Compound	Space group	experiment	Theory	Result
tritin tetranitride	I-43d, #220	Sn3N4 (γ, spinel, Fd-3m): shear modulus = 64 GPa (nanoindentation)	MACE-MPA-0 (machine-learned potential)	G_Hill 39.65 GPa; E_VRH 106.3 GPa; c11 136.1 GPa; c12 98.93 GPa; c44 65.49 GPa; isotropic Poisson ratio (VRH) 0.341
HgGaAl4Se8	F-43m	-	PBE	electronic density of states near the Fermi level (within about 0.4 eV) 0.140 states/eV per atom
TaHf3C4	Pm-3m, #221	-	MACE-MPA-0 (machine-learned potential)	incompressibility 309 GPa
CdNi4Mn2Si	R-3m, #166	-	PBEsol	magnetic moment per atom 1.0 Bohr magnetons per atom